Simulation summary

According to DFT (PBEsol), a neutral rhodium vacancy defect (VRh) in tetragonal PdRhTi4 (P4/mmm) (supercell size: 54 atoms) has an average DOS within approximately ±0.4 eV of the Fermi level of 0.741 states/eV per atom.
At the DFT (PBEsol) level, an antimony dopant on an iridium site (SbIr) in cubic IrNb3 (Pm-3n) (12.5% Sb doping) shows an average DOS within approximately ±0.4 eV of the Fermi level of 0.800 states/eV per atom.
At the rVV10 level, a neutral Se-on-Te antisite (site 4 of 5) in InSb3SeTe5 (R3m) (40-atom cell) shows an average DOS within approximately ±0.4 eV of the Fermi level of 0.221 states/eV per atom.
According to DFT (PBEsol), a zinc dopant on a gold site (ZnAu) (site 2 of 3) in orthorhombic AlGa3Au4La2 (C222) (1 of 12 replaced) has an average DOS within approximately ±0.4 eV of the Fermi level of 0.497 states/eV per atom.
At the optPBE-vdW level, tetragonal Al8Cu3Ni3Ir2 (P4mm) shows an average DOS within approximately ±0.4 eV of the Fermi level of 0.336 states/eV per atom.
At the DFT (r2SCAN) level, a palladium dopant on a cobalt site (PdCo) in B2 GaCo (Pm-3m) (1 of 16 replaced) shows an average DOS within approximately ±0.4 eV of the Fermi level of 0.505 states/eV per atom, a spin polarization around the Fermi energy of 11.70 %, a cell spin magnetic moment of 8.18 Bohr magnetons and a maximum spin magnetic moment on a single atom of 0.860 Bohr magnetons.
According to MS0, a neutral yttrium vacancy defect (VY) (next to 3 As and 3 Bi) in triclinic Y6As2SbBi3 (P-1) (supercell size: 36 atoms) has an average DOS within approximately ±0.4 eV of the Fermi level of 0.265 states/eV per atom.
At the r2SCAN+SOC level, triclinic Ga3PdSr3 (P-1) shows an average DOS within approximately ±0.4 eV of the Fermi level of 0.670 states/eV per atom.
At the hybrid DFT (HSE06) level, Au substituting for Pt (next to 6 Al and 3 Zr) in ZrPtAl (P-62c) (1 in 12) shows an average DOS within approximately ±0.4 eV of the Fermi level of 0.282 states/eV per atom.
At the vdW-DF-cx level, a lead dopant on a gallium site (PbGa) in hexagonal Ga3Cu2La (P6/mmm) (1 of 18 replaced) shows an average DOS within approximately ±0.4 eV of the Fermi level of 0.339 states/eV per atom.
At the MS0 level, a rhenium dopant on a manganese site (ReMn) (next to 4 Mn and 4 Si) in D03 trimanganese silicide (1 of 24 replaced) shows an average DOS within approximately ±0.4 eV of the Fermi level of 0.441 states/eV per atom, a spin polarization around the Fermi energy of -83.79 %, a cell spin magnetic moment of 24 Bohr magnetons and a maximum spin magnetic moment on a single atom of 1.556 Bohr magnetons.
According to DFT (PBEsol), RhPt2Ga2 (P-3m1) has an average DOS within approximately ±0.4 eV of the Fermi level of 0.246 states/eV per atom.
According to SCAN, a neutral antimony vacancy defect (VSb) in orthorhombic Rh2Sb (Pnma) (supercell size: 24 atoms) has an average DOS within approximately ±0.4 eV of the Fermi level of 0.811 states/eV per atom.
According to DFT (r2SCAN), Ga substituting for Sn (8-fold site) in Sr2AgSn5 (I4mm) (1 in 20) has an average DOS within approximately ±0.4 eV of the Fermi level of 0.375 states/eV per atom.
At the DFT (r2SCAN) level, neutral lithium at an interstitial site (Li_i) in monoclinic MoHf2SnS8 (C2/m) (supercell size: 24 atoms) shows an average DOS within approximately ±0.4 eV of the Fermi level of 0.369 states/eV per atom.
According to hybrid DFT (HSE06), In2AlSb3 (Cmc21) has an average DOS within approximately ±0.4 eV of the Fermi level of 0.275 states/eV per atom.
According to DFT (r2SCAN), orthorhombic Rh5Ru3 (Pmm2) has an average DOS within approximately ±0.4 eV of the Fermi level of 1.192 states/eV per atom.
According to GAM, a lead dopant on an aluminum site (PbAl) (6-fold site) in monoclinic Al7Ag2Y3 (C2/m) (1 of 21 replaced) has an average DOS within approximately ±0.4 eV of the Fermi level of 0.351 states/eV per atom.
At the DFT (PBEsol) level, Ru4IrNiAl6 (P4mm) shows an average DOS within approximately ±0.4 eV of the Fermi level of 0.535 states/eV per atom.
According to r2SCAN-L, a bismuth dopant on a tin site (BiSn) in tetragonal SnNi4Sr2As3 (P-4m2) (1 of 4 replaced) has an average DOS within approximately ±0.4 eV of the Fermi level of 0.643 states/eV per atom.
According to BEEF-vdW, a copper dopant on a cobalt site (CuCo) (next to 8 Co and 4 Nb) in tetragonal NiCo5NbTa (P4/mmm) (1 of 20 replaced) has an average DOS within approximately ±0.4 eV of the Fermi level of 0.767 states/eV per atom, a spin polarization around the Fermi energy of -37.05 %, a cell spin magnetic moment of 7.876 Bohr magnetons and a maximum spin magnetic moment on a single atom of 0.545 Bohr magnetons.
At the DFT (LDA) level, Nb2MoRu (Fm-3m) shows an average DOS within approximately ±0.4 eV of the Fermi level of 0.571 states/eV per atom.
At the HSE03 level, orthorhombic In2Au5Pd (Pbam) shows an average DOS within approximately ±0.4 eV of the Fermi level of 0.295 states/eV per atom.
According to DFT (PBEsol), a neutral platinum vacancy defect (VPt) in tetragonal PtIrW2 (P4/mmm) (supercell size: 36 atoms) has an average DOS within approximately ±0.4 eV of the Fermi level of 0.647 states/eV per atom.